Simulation summary

Pca2_1 Hf0.5Zr0.5O2 (110) slab in vacuum (8 cation layers), P ∥ c, alternating Hf/Zr planes, 3 NH3(ads)/37 Å² on each face by r2SCAN+rVV10 (remark: not checked against measurements) => polar displacement in the film's middle as a share of the bulk's (along the bulk's direction) 94 %, polar displacement of the cations relative to the anions in the film's middle (in-plane magnitude) 0.272 Å, polar displacement of the cations relative to the anions in the film's middle (out-of-plane magnitude) 0.000 Å
Pca2_1 HfO2 (111) slab in vacuum (5 cation layers), polarization along c, H2O adsorbed on both sides, 5 per side per 45 Å² surface cell by r2SCAN+rVV10 (remark: not checked against measurements) => polar displacement in the film's middle as a share of the bulk's (along the bulk's direction) 73 %, polar displacement of the cations relative to the anions in the film's middle (in-plane magnitude) 0.213 Å, polar displacement of the cations relative to the anions in the film's middle (toward the positive face) 0.065 Å
a free-standing (101) film of 8 cation layers cut from polar orthorhombic (Pca21) ZrO2, polar axis c, with 1 × (NH2⁻ added on the positive face and H⁺ added on the negative face) per 37 Å² cell by r2SCAN+rVV10 (remark: not checked against measurements) => polar displacement in the film's middle as a share of the bulk's (along the bulk's direction) 111 %, polar displacement of the cations relative to the anions in the film's middle (in-plane magnitude) 0.220 Å, polar displacement of the cations relative to the anions in the film's middle (toward the positive face) 0.234 Å